PBEsol on r2SCAN geometries run on Ir1 Si1 [Pnma], vacancy-mediated migration of magnesium, Si-substitutional, in a pair with V_Si, axes chosen so that c > a > b, rich limits at Δμi = 0 or zero vacancy formation energy, whichever is reached first, without other compounds (remark: the same calculation in r2SCAN missed its lab check; an upper bound; diffusion in real samples may be far faster) finished: activation energy of diffusion with equilibrium vacancies, Ir-rich = 3.21 eV, activation energy of diffusion with equilibrium vacancies, Si-rich = 4.66 eV
r2SCAN+rVV10//rev-vdW-DF2 run on surface reaction COOH* → CO* + OH* on C54 TiSi2(131) (Si/Ti termination, a < b < c setting) (remark: not checked against measurements) finished: reaction energy for separately adsorbed reactants and products = -1.19 eV